According to optB88-vdW, bismuth at the tellurium position (next to 3 Pd) in rhombohedral PdPtTe$_2$ (R3m) (1 in 14) (remark: doubtful: it includes the strain energy of another functional's geometry) has a ΔE$_{sub}$ of 0.3 eV. According to PBEsol, tantalum at the hafnium position (site 2 of 2) in orthorhombic Hf$_3$ZrO$_8$ (Pmm2) (1 in 6) (remark: doubtful) has a ΔE$_{sub}$ of 3.8 eV.